Within DFT-r2SCAN, the 4H-SiC–a-AlO0.33N0.78 interface (remark: a learned potential made the glass) is found to have a density of the insulating layer of 3.034 g cm⁻³ and a relative permittivity of the insulating film at optical frequencies of 3.930.

Within r2SCAN+U with HSE06's shift, a-Si–B–La–O (24.6 at.% Si, 5.3 at.% B, 5.3 at.% La and 64.9 at.% O) (remark: a learned potential made the glass) is found to have a calculated Tauc gap of 6.778 eV and an index of refraction (n) for 633 nm light of 1.583.